Computed values

| crystal | space group | theory | random-phase approximation (RPA) energy to liberate solid tellurium [eV per Te atom] |
|---|---|---|---|
| CaMg4Te5 | I-4 | the RPA on a reaction (on r2SCAN's orbitals) | 2.03 |